Computed values

Within r²SCAN, orthorhombic ZnPtCa (space group Cmcm, no. 63) is found to have a width of hyperbolic range of 0.00 eV and a mean interband ε2 from 800 to 2500 nm of 34.

monoclinic Al2Ni4Sr3 (space group C2/m, no. 12) was studied in r²SCAN, where its width of hyperbolic range equals 0.00 eV and its mean interband ε2 from 800 to 2500 nm equals 29.

Within r²SCAN, tetragonal CuRh6Fe (space group P4/mmm, no. 123) is found to have a width of hyperbolic range of 0.00 eV and a mean interband ε2 from 800 to 2500 nm of 81.

Within r²SCAN, Sc6Pt5Zn (space group Immm) is found to have a width of hyperbolic range of 0.00 eV and a mean interband ε2 from 800 to 2500 nm of 34.

tetragonal MgCa2Ba (space group I4/mmm, no. 139) was studied in r²SCAN, where its width of hyperbolic range equals 0.00 eV and its mean interband ε2 from 800 to 2500 nm equals 30.

Within r²SCAN, orthorhombic AgPdBa3 (space group Cmcm, no. 63) is found to have a width of hyperbolic range of 0.00 eV and a mean interband ε2 from 800 to 2500 nm of 25.

Within r²SCAN, rhombohedral In2Au4AgCa (space group R-3m, no. 166) is found to have a width of hyperbolic range of 0.00 eV and a mean interband ε2 from 800 to 2500 nm of 45.

hexagonal ZnV4GeC2 (space group P-6m2, no. 187) was studied in r²SCAN, where its width of hyperbolic range equals 0.00 eV and its mean interband ε2 from 800 to 2500 nm equals 44.

tetragonal Ga5Pd2MgCa2 (space group P4/mbm, no. 127) was studied in r²SCAN, where its width of hyperbolic range equals 0.00 eV and its mean interband ε2 from 800 to 2500 nm equals 49.

tetragonal AlPt2MgLi4 (space group P-4m2, no. 115) was studied in r²SCAN, where its width of hyperbolic range equals 0.00 eV and its mean interband ε2 from 800 to 2500 nm equals 48.

NiAgSb2 (space group P-3m1) was studied in r²SCAN, where its width of hyperbolic range equals 0.00 eV and its mean interband ε2 from 800 to 2500 nm equals 30.

orthorhombic GaNb2Zr (space group Cmcm, no. 63) was studied in r²SCAN, where its width of hyperbolic range equals 0.00 eV and its mean interband ε2 from 800 to 2500 nm equals 48.